magnesium and tungsten co-doped o-HfO2 (Pbcn), dopant contents 3.12% Mg and 3.12% W of cation sites, fully relaxed, single Hf30MgWO64 SQS / r2SCAN+rVV10 / effective coordination number (ECN) of O 2.9 / mean interatomic distance from O to its bonded neighbors 2.069 Å
nonpolar orthorhombic Pbcn Hf0.5Zr0.5O2 co-doped with 3.12% Sc on the cation sublattice and 1.56% H on the anion sublattice, fully relaxed, single Zr16Hf15ScO63H SQS / r2SCAN+rVV10 / effective coordination number (ECN) of O 2.9 / mean interatomic distance from O to its bonded neighbors 2.086 Å / effective coordination number (ECN) of H 3.0 / mean interatomic distance from H to its bonded neighbors 2.187 Å
charge-compensated Y/Gd co-doped polar orthorhombic ZrO2 (Pca2_1) with Y on 3.12% and Gd on 3.12% of cation sites and vacancies on 1.56% of O sites, fully relaxed, single Zr30YGdO63 SQS / r2SCAN+rVV10 / effective coordination number (ECN) of O 3.4 / mean interatomic distance from O to its bonded neighbors 2.148 Å
Hf0.5Zr0.5O2:Gd (Pca2₁, 12.5% cation-site substitution, 3.12% of O sites vacant for charge balance), in-plane cell vectors of the polar phase's (111) plane scaled by +2% biaxial strain, own orientation of lowest energy, one special quasi-random Hf14Zr14Gd4O62 cell / r2SCAN+rVV10 (remark: the best-oriented polar phase is strongly distorted) / effective coordination number (ECN) of O 3.3 / mean interatomic distance from O to its bonded neighbors 2.156 Å
monoclinic (P21/c) Hf0.75Zr0.25O2 with Gd on 12.5% of the cation sites and compensating vacancies on 3.12% of the O sites, stress-free, one quasi-random Hf21Zr7Gd4O62 cell / r2SCAN+rVV10 / effective coordination number (ECN) of O 3.4 / mean interatomic distance from O to its bonded neighbors 2.139 Å
polar orthorhombic (Pca21) Hf0.5Zr0.5O2 with Ba on 3.12% of the cation sites and compensating vacancies on 1.56% of the O sites, clamped to the polar phase's (001) plane at +2% biaxial strain, in its own lowest orientation, one quasi-random Zr16Hf15BaO63 cell / r2SCAN+rVV10 / effective coordination number (ECN) of O 3.3 / mean interatomic distance from O to its bonded neighbors 2.142 Å
zinc blende ZnO co-doped with 25% Li and 25% Al on the cation sites, fully relaxed, single Zn24Li12Al12O48 SQS / r2SCAN+rVV10 / effective coordination number (ECN) of O 3.6 / mean interatomic distance from O to its bonded neighbors 1.881 Å
monoclinic HfO2, space group P21/c, with La on 3.12% and P on 3.12% of cation sites, fully relaxed, single Hf30LaPO64 SQS / r2SCAN+rVV10 / effective coordination number (ECN) of O 3.2 / mean interatomic distance from O to its bonded neighbors 2.087 Å